First-principles data

DFT (r2SCAN) predicts that tetragonal potassium silver magnesium fluoride K2AgMgF6 (space group P4/mmm, #123) has a magnetization M of 0.0 Bohr magnetons per atom.
r2SCAN+U+rVV10 gives monoclinic MnIBr2 (space group Cm, #8) a magnetization M of 1.0 Bohr magnetons per atom.
DFT (r2SCAN) gives tetragonal Ni9Sb2As (space group P4/mmm, #123) a magnetization M of 0.1 Bohr magnetons per atom.
r2SCAN+rVV10 gives triclinic C22H24Cl4Cu2N6S2 (space group P-1, #2) a magnetization M of 0.0 Bohr magnetons per atom.